HSE06+SOC predicts that electrons in IrGa3 [P42/mnm] has a Seebeck coefficient at 300 K (doping 1e+18 per cm³) of 36 μV/K, a Seebeck coefficient at 300 K (doping 1e+19 per cm³) of 2 μV/K and a Seebeck coefficient at 300 K (doping 1e+20 per cm³) of -43 μV/K.
HSE06+SOC predicts that valence-band holes in magnesium zirconate (MgZrO3) [R3c] has a Seebeck coefficient at 300 K (doping 1e+18 per cm³) of 848 μV/K, a Seebeck coefficient at 300 K (doping 1e+19 per cm³) of 649 μV/K, a Seebeck coefficient at 300 K (doping 1e+20 per cm³) of 451 μV/K and a Seebeck coefficient at 300 K (doping 1e+21 per cm³) of 254 μV/K.
HSE06+SOC predicts that valence-band holes in lithium zinc phosphate (LiZnPO4) [Pna21] has a Seebeck coefficient at 300 K (doping 1e+18 per cm³) of 728 μV/K, a Seebeck coefficient at 300 K (doping 1e+19 per cm³) of 530 μV/K, a Seebeck coefficient at 300 K (doping 1e+20 per cm³) of 333 μV/K and a Seebeck coefficient at 300 K (doping 1e+21 per cm³) of 151 μV/K.
r²SCAN+SOC gives valence-band holes in Ba2TeSe [R-3m] a Seebeck coefficient at 300 K (doping 1e+18 per cm³) of 438 μV/K, a Seebeck coefficient at 300 K (doping 1e+19 per cm³) of 251 μV/K, a Seebeck coefficient at 300 K (doping 1e+20 per cm³) of 119 μV/K and a Seebeck coefficient at 300 K (doping 1e+21 per cm³) of 51 μV/K.
r²SCAN+SOC predicts that electrons in K3V5O14 [P31m] has a Seebeck coefficient at 300 K (doping 1e+18 per cm³) of -694 μV/K, a Seebeck coefficient at 300 K (doping 1e+19 per cm³) of -496 μV/K, a Seebeck coefficient at 300 K (doping 1e+20 per cm³) of -300 μV/K and a Seebeck coefficient at 300 K (doping 1e+21 per cm³) of -116 μV/K.
r²SCAN+SOC gives valence-band holes in InSe3 [P1] (remark: The undoped crystal's own electrons and holes change the coefficient by 10 μV/K or more up to 10¹⁹ per cm³ at 900 K, and the second set's often at heavier doping and lower temperature too. Those values, of which some even have their sign reversed, hang on the gap, and on giving electrons and holes the same relaxation time. r2SCAN usually makes a gap too narrow. HSE06 gives these bands a gap of 1.40 eV) a Seebeck coefficient at 300 K (doping 1e+18 per cm³) of 623 μV/K, a Seebeck coefficient at 300 K (doping 1e+19 per cm³) of 426 μV/K, a Seebeck coefficient at 300 K (doping 1e+20 per cm³) of 233 μV/K and a Seebeck coefficient at 300 K (doping 1e+21 per cm³) of 67 μV/K.
HSE06+SOC predicts that negative charge carriers (e⁻) in eulytine (bismuth orthosilicate) has a Seebeck coefficient at 300 K (doping 1e+18 per cm³) of -706 μV/K, a Seebeck coefficient at 300 K (doping 1e+19 per cm³) of -507 μV/K, a Seebeck coefficient at 300 K (doping 1e+20 per cm³) of -308 μV/K and a Seebeck coefficient at 300 K (doping 1e+21 per cm³) of -110 μV/K.
HSE06+SOC predicts that valence-band holes in tetragonal tin(II) fluoride has a Seebeck coefficient at 300 K (doping 1e+18 per cm³) of 525 μV/K, a Seebeck coefficient at 300 K (doping 1e+19 per cm³) of 329 μV/K, a Seebeck coefficient at 300 K (doping 1e+20 per cm³) of 148 μV/K and a Seebeck coefficient at 300 K (doping 1e+21 per cm³) of 43 μV/K.
HSE06+SOC gives valence-band holes in CuZnGaSe3 [Cm] a Seebeck coefficient at 300 K (doping 1e+18 per cm³) of 517 μV/K, a Seebeck coefficient at 300 K (doping 1e+19 per cm³) of 323 μV/K, a Seebeck coefficient at 300 K (doping 1e+20 per cm³) of 148 μV/K and a Seebeck coefficient at 300 K (doping 1e+21 per cm³) of 30 μV/K.
r²SCAN+SOC predicts that negative charge carriers (e⁻) in MgCd3Te4 [Amm2] has a Seebeck coefficient at 300 K (doping 1e+18 per cm³) of -225 μV/K, a Seebeck coefficient at 300 K (doping 1e+19 per cm³) of -78 μV/K and a Seebeck coefficient at 300 K (doping 1e+20 per cm³) of -22 μV/K.
HSE06+SOC predicts that valence-band holes in α-sodium aluminum hydride has a Seebeck coefficient at 300 K (doping 1e+18 per cm³) of 755 μV/K, a Seebeck coefficient at 300 K (doping 1e+19 per cm³) of 557 μV/K, a Seebeck coefficient at 300 K (doping 1e+20 per cm³) of 359 μV/K and a Seebeck coefficient at 300 K (doping 1e+21 per cm³) of 168 μV/K.
HSE06+SOC gives valence-band holes in BaCl2·2H2O [P21/c] (remark: The holes are so heavy that they may hop rather than move in bands, which the calculation assumes) a Seebeck coefficient at 300 K (doping 1e+18 per cm³) of 666 μV/K, a Seebeck coefficient at 300 K (doping 1e+19 per cm³) of 468 μV/K, a Seebeck coefficient at 300 K (doping 1e+20 per cm³) of 277 μV/K and a Seebeck coefficient at 300 K (doping 1e+21 per cm³) of 115 μV/K.
HSE06+SOC gives negative charge carriers (e⁻) in strontium trisulfide (SrS3) [Aea2] a Seebeck coefficient at 300 K (doping 1e+18 per cm³) of -554 μV/K, a Seebeck coefficient at 300 K (doping 1e+19 per cm³) of -360 μV/K, a Seebeck coefficient at 300 K (doping 1e+20 per cm³) of -189 μV/K and a Seebeck coefficient at 300 K (doping 1e+21 per cm³) of -64 μV/K.
HSE06+SOC predicts that valence-band holes in BaHf(BO3)2 [R-3c] has a Seebeck coefficient at 300 K (doping 1e+18 per cm³) of 662 μV/K, a Seebeck coefficient at 300 K (doping 1e+19 per cm³) of 464 μV/K, a Seebeck coefficient at 300 K (doping 1e+20 per cm³) of 268 μV/K and a Seebeck coefficient at 300 K (doping 1e+21 per cm³) of 95 μV/K.
HSE06+SOC predicts that holes in La2O2(CO3) [C2/c] has a Seebeck coefficient at 300 K (doping 1e+18 per cm³) of 658 μV/K, a Seebeck coefficient at 300 K (doping 1e+19 per cm³) of 460 μV/K, a Seebeck coefficient at 300 K (doping 1e+20 per cm³) of 265 μV/K and a Seebeck coefficient at 300 K (doping 1e+21 per cm³) of 91 μV/K.
HSE06+SOC predicts that negative charge carriers (e⁻) in CdBeS2 [Pmc21] has a Seebeck coefficient at 300 K (doping 1e+18 per cm³) of -321 μV/K, a Seebeck coefficient at 300 K (doping 1e+19 per cm³) of -142 μV/K and a Seebeck coefficient at 300 K (doping 1e+20 per cm³) of -38 μV/K.
HSE06+SOC predicts that negative charge carriers (e⁻) in α-LiFeO2-type lithium indium oxide has a Seebeck coefficient at 300 K (doping 1e+18 per cm³) of -341 μV/K, a Seebeck coefficient at 300 K (doping 1e+19 per cm³) of -158 μV/K and a Seebeck coefficient at 300 K (doping 1e+20 per cm³) of -44 μV/K.
r²SCAN+SOC gives valence-band holes in ScNbNi2Sn2 [R3m] (remark: The undoped crystal's own electrons and holes change the coefficient by 10 μV/K or more up to 10¹⁹ per cm³ at 600 K and up to 10²⁰ at 900 K, and the second set's often at heavier doping and lower temperature too. Those values, of which some even have their sign reversed, hang on the gap, and on giving electrons and holes the same relaxation time. HSE06 gives these bands a gap of 0.60 eV) a Seebeck coefficient at 300 K (doping 1e+18 per cm³) of 601 μV/K, a Seebeck coefficient at 300 K (doping 1e+19 per cm³) of 405 μV/K, a Seebeck coefficient at 300 K (doping 1e+20 per cm³) of 225 μV/K and a Seebeck coefficient at 300 K (doping 1e+21 per cm³) of 81 μV/K.
HSE06+SOC predicts that negative charge carriers (e⁻) in K3PtH5 [P4/mbm] has a Seebeck coefficient at 300 K (doping 1e+18 per cm³) of -641 μV/K, a Seebeck coefficient at 300 K (doping 1e+19 per cm³) of -443 μV/K, a Seebeck coefficient at 300 K (doping 1e+20 per cm³) of -250 μV/K and a Seebeck coefficient at 300 K (doping 1e+21 per cm³) of -78 μV/K.
HSE06+SOC predicts that holes in TaRhGe [Pnma] has a Seebeck coefficient at 300 K (doping 1e+18 per cm³) of 15 μV/K, a Seebeck coefficient at 300 K (doping 1e+19 per cm³) of 15 μV/K, a Seebeck coefficient at 300 K (doping 1e+20 per cm³) of 19 μV/K and a Seebeck coefficient at 300 K (doping 1e+21 per cm³) of 21 μV/K.
r²SCAN+SOC gives electrons in BiInO3 [Pnma] a Seebeck coefficient at 300 K (doping 1e+18 per cm³) of -537 μV/K, a Seebeck coefficient at 300 K (doping 1e+19 per cm³) of -341 μV/K, a Seebeck coefficient at 300 K (doping 1e+20 per cm³) of -167 μV/K and a Seebeck coefficient at 300 K (doping 1e+21 per cm³) of -70 μV/K.
HSE06+SOC predicts that holes in LaBiO3 [R-3] has a Seebeck coefficient at 300 K (doping 1e+18 per cm³) of 673 μV/K, a Seebeck coefficient at 300 K (doping 1e+19 per cm³) of 475 μV/K, a Seebeck coefficient at 300 K (doping 1e+20 per cm³) of 281 μV/K and a Seebeck coefficient at 300 K (doping 1e+21 per cm³) of 112 μV/K.
r²SCAN+SOC predicts that valence-band holes in γ-magnesium silver antimonide (remark: The undoped crystal's own electrons and holes change the coefficient by 10 μV/K or more up to 10²¹ per cm³ at 300 K, up to 10²¹ at 600 K and up to 10²¹ at 900 K, and the second set's often at heavier doping and lower temperature too. Those values hang on the overlap, and on giving electrons and holes the same relaxation time. r2SCAN can close a real gap. HSE06 gives these bands no gap) has a Seebeck coefficient at 300 K (doping 1e+18 per cm³) of 0 μV/K, a Seebeck coefficient at 300 K (doping 1e+19 per cm³) of 1 μV/K, a Seebeck coefficient at 300 K (doping 1e+20 per cm³) of 2 μV/K and a Seebeck coefficient at 300 K (doping 1e+21 per cm³) of 8 μV/K.
r²SCAN+SOC gives electrons in AgScCr2O8·2H2O [P-1] a Seebeck coefficient at 300 K (doping 1e+18 per cm³) of -731 μV/K, a Seebeck coefficient at 300 K (doping 1e+19 per cm³) of -532 μV/K, a Seebeck coefficient at 300 K (doping 1e+20 per cm³) of -335 μV/K and a Seebeck coefficient at 300 K (doping 1e+21 per cm³) of -147 μV/K.
HSE06+SOC predicts that holes in Ag2GaAlO4 [I-4] has a Seebeck coefficient at 300 K (doping 1e+18 per cm³) of 770 μV/K, a Seebeck coefficient at 300 K (doping 1e+19 per cm³) of 572 μV/K, a Seebeck coefficient at 300 K (doping 1e+20 per cm³) of 374 μV/K and a Seebeck coefficient at 300 K (doping 1e+21 per cm³) of 179 μV/K.
r²SCAN+SOC gives valence-band holes in Mo2SeS3 [P-6m2] (remark: The undoped crystal's own electrons and holes change the coefficient by 10 μV/K or more up to 10¹⁹ per cm³ at 900 K, and the second set's often at heavier doping and lower temperature too. Those values hang on the gap, and on giving electrons and holes the same relaxation time. r2SCAN usually makes a gap too narrow) a Seebeck coefficient at 300 K (doping 1e+18 per cm³) of 519 μV/K, a Seebeck coefficient at 300 K (doping 1e+19 per cm³) of 321 μV/K, a Seebeck coefficient at 300 K (doping 1e+20 per cm³) of 136 μV/K and a Seebeck coefficient at 300 K (doping 1e+21 per cm³) of 37 μV/K.
HSE06+SOC predicts that holes in Th2N2S [P-3m1] has a Seebeck coefficient at 300 K (doping 1e+18 per cm³) of 629 μV/K, a Seebeck coefficient at 300 K (doping 1e+19 per cm³) of 431 μV/K, a Seebeck coefficient at 300 K (doping 1e+20 per cm³) of 235 μV/K and a Seebeck coefficient at 300 K (doping 1e+21 per cm³) of 60 μV/K.
r²SCAN+SOC gives holes in SrAg2Si2 [I4/mmm] (remark: The undoped crystal's own electrons and holes change the coefficient by 10 μV/K or more up to 10²⁰ per cm³ at 300 K, up to 10²¹ at 600 K and up to 10²¹ at 900 K, and the second set's often at heavier doping and lower temperature too. Those values hang on the overlap, and on giving electrons and holes the same relaxation time. r2SCAN can close a real gap) a Seebeck coefficient at 300 K (doping 1e+18 per cm³) of 0 μV/K, a Seebeck coefficient at 300 K (doping 1e+19 per cm³) of 0 μV/K, a Seebeck coefficient at 300 K (doping 1e+20 per cm³) of 0 μV/K and a Seebeck coefficient at 300 K (doping 1e+21 per cm³) of -1 μV/K.
r²SCAN+SOC predicts that valence-band holes in Ba5Hf4S13 [I4/mmm] (remark: The undoped crystal's own electrons and holes change the coefficient by 10 μV/K or more up to 10¹⁹ per cm³ at 900 K, and the second set's often at heavier doping and lower temperature too. Those values hang on the gap, and on giving electrons and holes the same relaxation time. r2SCAN usually makes a gap too narrow. HSE06 gives these bands a gap of 1.37 eV) has a Seebeck coefficient at 300 K (doping 1e+18 per cm³) of 658 μV/K, a Seebeck coefficient at 300 K (doping 1e+19 per cm³) of 461 μV/K, a Seebeck coefficient at 300 K (doping 1e+20 per cm³) of 270 μV/K and a Seebeck coefficient at 300 K (doping 1e+21 per cm³) of 88 μV/K.
HSE06+SOC gives negative charge carriers (e⁻) in ZnBeS2 [I-42d] a Seebeck coefficient at 300 K (doping 1e+18 per cm³) of -380 μV/K, a Seebeck coefficient at 300 K (doping 1e+19 per cm³) of -191 μV/K, a Seebeck coefficient at 300 K (doping 1e+20 per cm³) of -66 μV/K and a Seebeck coefficient at 300 K (doping 1e+21 per cm³) of -31 μV/K.
HSE06+SOC predicts that valence-band holes in Mg2OS [Pmmn] has a Seebeck coefficient at 300 K (doping 1e+18 per cm³) of 613 μV/K, a Seebeck coefficient at 300 K (doping 1e+19 per cm³) of 415 μV/K, a Seebeck coefficient at 300 K (doping 1e+20 per cm³) of 217 μV/K and a Seebeck coefficient at 300 K (doping 1e+21 per cm³) of 48 μV/K.
r²SCAN+SOC gives valence-band holes in BaAl4O7 [Pnma] (remark: The holes are so heavy that they may hop rather than move in bands, which the calculation assumes) a Seebeck coefficient at 300 K (doping 1e+18 per cm³) of 772 μV/K, a Seebeck coefficient at 300 K (doping 1e+19 per cm³) of 574 μV/K, a Seebeck coefficient at 300 K (doping 1e+20 per cm³) of 376 μV/K and a Seebeck coefficient at 300 K (doping 1e+21 per cm³) of 183 μV/K.